Formula	System	Functional	Remark	Result
bare Cu(111) surface	Si atom (bonded to 2 H and 2 N, and to 2 Cu of the surface) of intact adsorbed SiH2(NHtBu)2, coverage 0.67 per nm²	r2SCAN+rVV10	-	minimum Si–H bond length 1.63 angstrom; d_max(Si–H) 1.64 angstrom; minimum Si–N bond length 1.71 angstrom; d_max(Si–N) 1.78 angstrom; Si–Cu(surf) bond length 2.35 angstrom; height above the topmost non-hydrogen atom of the adsorbate-free surface 2.0 angstrom
p(2×2) asymmetric-dimer reconstruction of clean Ge(100)	Si atom (in SiH3; bonded to 3 H, and to Ge of the surface) of reacted SiH3Cl (split into SiH3 (on Ge) and Cl (on Ge)), coverage 0.78 per nm²	r2SCAN+rVV10	other products may be lower	minimum Si–H bond length 1.48 angstrom; d_max(Si–H) 1.49 angstrom; Si–Ge(surf) bond length 2.37 angstrom; height above the topmost non-hydrogen atom of the adsorbate-free surface 1.8 angstrom